Computed values

formula	space group	system	theory	remark	result	experimental value
Na2HgF4 (001)	I4_1/amd	-	r2SCAN+rVV10	-	semilocal electron affinity 3.98 eV; semilocal ionisation energy 6.73 eV	-
Y3Mo(PO4)4	P1	-	DFT (r2SCAN)	the magnetic order is undecided	largest atomic moment 1.64 μB; magnetisation 0.13 T; lead of parallel spins over the best other order -1 meV per magnetic atom	-
Ag4In3	I4/mmm	-	DFT (r2SCAN)	-	density 9.19 g/cm³; energy above competing phases 44 meV/atom; cohesive energy 2.68 eV/atom; states at Fermi level 0.29 per eV per atom	-
MgTi3N4 (010)	Cmmm	-	DFT (r2SCAN)	-	surface energy 1.37 J/m2	-
Cs2Th3Te6	C2/m	-	r2SCAN+rVV10	-	formation energy -1.40 eV/atom	-
BaLu2O4	Pnma	-	DFT (r2SCAN)	-	energy of a vacancy of O in a face 5.64 eV	-
CuAgAu2	P4/mmm	-	DFT (r2SCAN)	-	density 14.72 g/cm³; energy above competing phases -2 meV/atom; cohesive energy 3.47 eV/atom; states at Fermi level 0.27 per eV per atom	-
diaspore (AlO(OH))	Pnma	(010) facet	r2SCAN+rVV10	about 0.6 eV less on a face of like energy	semilocal ionisation energy 6.92 eV; semilocal electron affinity 0.30 eV	-
Rb2Sn3O7	P-1	-	DFT (r2SCAN)	-	density 5.17 g/cm³; energy above competing phases 23 meV/atom; cohesive energy 4.42 eV/atom	-
Rh4Zn3Al	P4/mmm	-	DFT (r2SCAN)	-	magnetic moment 0.00 μB/atom	-
CaGa2O4	Pna2_1	substitutional Si impurity at the Ga site (SiGa)	a hydrogen-like model (on r2SCAN's band mass)	a hydrogen-like estimate	defect's donor level by HSE06, below the conduction-band bottom 0.04 eV; defect's deepest level by HSE06, from the nearer band edge 0.04 eV	-
Tl4SnI6	P4/mnc	neutral I vacancy	r2SCAN+rVV10	unsure	change of the net moment by a vacancy 0.00 μB	-
La17CrSn6O36	P1	(1-10) surface	DFT (r2SCAN)	-	surface energy 0.65 J/m2	-
LaNi4B (11-22)	P6/mmm	spin-unpolarized	r2SCAN+rVV10	-	surface energy 1.99 J/m2	-
Ir3Si2	P-3m1	interstitial O atom (O_i)	DFT (r2SCAN)	-	binding energy of one added O atom -1.98 eV; volume that one added O atom takes up 11.0 Å³; change of the cell's net moment with one O atom added 0.00 μB	-
Mg16TeSe8S7	I-42m	-	r2SCAN with spin-orbit coupling	-	band gap with spin-orbit coupling in r2SCAN 3.06 eV	-
A15 Nb3Os (100)	-	-	the study of adsorption in BEEF-vdW (on RPBE's structures)	-	spread of the adsorption energy of H over BEEF-vdW's ensemble 0.05 eV	-
AgZnInSe3 (110)	I-42d	-	r2SCAN+rVV10	-	surface energy 0.47 J/m2	-
Zn2GeTe4	I-4	-	the study of doping limits (r2SCAN, against HSE06's band edges)	-	p-type doping limit above the valence-band top 0.10 eV; n-type doping limit below the conduction-band bottom 0.04 eV	-
wurtzite ZnSe	P63mc	(11-20) surface	DFT (r2SCAN)	-	ionization potential 6.00 eV	ZnSe (phase not stated): ionisation energy 6.82 eV (photothreshold)
Ga8AlGe3Br32	C2/m	-	rev-vdW-DF2	-	magnetic moment 0.00 μB/atom	-
HfIrCu (011)	Cmcm	-	DFT (r2SCAN)	-	surface energy 1.98 J/m2	-
Bi2Mg4O9	P-3c1	-	r2SCANh	-	volume 11.3 Å³/atom	-
ScVSi	P4/nmm	-	r2SCAN+rVV10	-	formation energy -0.69 eV/atom	-
Nb6PtCu	Pm-3	-	DFT (r2SCAN)	-	density 9.98 g/cm³; energy above competing phases 41 meV/atom; cohesive energy 6.21 eV/atom; states at Fermi level 1.19 per eV per atom	-
tetragonal SrBi2Ta2O9 (105)	-	-	DFT (r2SCAN)	perhaps lowered by a distortion	surface energy 1.23 J/m2	-
Bi4Si5O14(AsO4)	Pm	-	hybrid DFT (HSE06)	the magnetic order is undecided	magnetic moment 0.04 μB/atom	-
Cs2AsTe3	P2_1/c	-	r2SCAN+rVV10	-	formation energy -0.77 eV/atom	-
CaMg5O6	C2/m	-	DFT (r2SCAN)	-	density 3.56 g/cm³; energy above competing phases 69 meV/atom; cohesive energy 5.26 eV/atom	-
Ag3(CO3)2	P-1	-	hybrid DFT (HSE06)	-	computed least direct gap 1.59 eV; computed band gap with spin-orbit coupling 1.48 eV; density 4.44 g/cm³; energy above competing phases 34 meV/atom	-
Sr16Ge16O47S	I4/mmm	-	r2SCANh	-	formation energy -2.38 eV/atom	-
C15 NdIr2	-	-	DFT (r2SCAN)	4f levels left out	computed band gap 0.00 eV	-